Computed values

Compound & Theory & Remark & Binding energy of the free neutral atom to the sheet (positive if bound) [eV] \\
\hline
Al adatom defect in free-standing monolayer WSe$_2$ (2H phase) & HSE06 hybrid DFT & not checked against measurements & 0.72 \\